Simulation summary

GAM predicts that Pb on the Ga site (Pb_Ga) in tetragonal LiGaI₄ (space group No. 82) (1 in 5) has a M_tot per cell of 0.999 μB and a highest spin moment of any atom of 0.121 μB.

DFT-PBEsol gives a neutral P vacancy in TaPO5 (space group P4/nmm) (28-atom cell) a M_tot per cell of 5 μB.

WC gives Si on the Te site (Si_Te) in zinc-blende MgTe (1 in 16) a M_tot per cell of 2 μB and a highest spin moment of any atom of 1.048 μB.

DFT-PBEsol gives I on the Cl site (I_Cl) (next to 1 Mn) in tetragonal Rb₂MnCl₄ (space group No. 139) (1 in 16) a M_tot per cell of 0.000 μB and a highest spin moment of any atom of 4.332 μB.